Computed values

r²SCAN, from the Fermi surface run on Ti₃NiPd₂O (Fd3̄m) finished: mean plasma frequency = 2.50 eV
r²SCAN+rVV10, from the Fermi surface run on Sn₂AsTe (R3̄m) finished: mean plasma frequency = 6.41 eV